Calculated properties

- bare W(110), MoOF4 adsorbed on a full inhibitor layer of bis(dimethylamino)dimethylsilane (bound by SiMe2(NMe2)2 → SiC4H12N* + C2H6N*; 1.3 per nm²), 1.48 nm² cell, gas at 10 Pa: transition-state theory on optB88-vdW//r2SCAN+rVV10 (remark: not checked against measurements; with estimated vibrations) log10 θ$_{mol}$,eq (fractional, non-reactive) at 400 °C -3.4